DFT results

Calculations on hexagonal ordered Sn0.5Ge0.5 (space group P63mc) with GGA-PBEsol yield an energy relative to the I-4m2 structure of -55.71 meV/atom.
Calculations on orthorhombic caesium aluminium hydride (CsAlH4) (space group Cmc21) with GGA-PBE yield an energy relative to the I-4m2 structure of 26.74 meV/atom.